{"formula": "clean Ni(111)", "case": "ordered monolayer of the phosphonic acid C12H24F3O3P (R-PO(OH)2 → RPO3H* + ½ H2, R = 12,12,12-trifluorododecyl), 3.21 molecules per nm², 1 per cell", "xc": "r2SCAN+rVV10 on rev-vdW-DF2 geometries", "remark": "not checked against measurements; uncertain by about 0.2 μB", "change in the ferromagnetic slab's spin moment on coating [μB per molecule]": 0.3}
{"formula": "clean Co(0001)", "case": "ordered monolayer of the carboxylic acid C13H10O2 (R-COOH → RCOO* + ½ H2, R = biphenyl-4-yl), 4.76 molecules per nm², 2 per cell", "xc": "optB88-vdW on rev-vdW-DF2 geometries", "remark": "not checked against measurements; uncertain by about 0.2 μB", "change in the ferromagnetic slab's spin moment on coating [μB per molecule]": -0.2}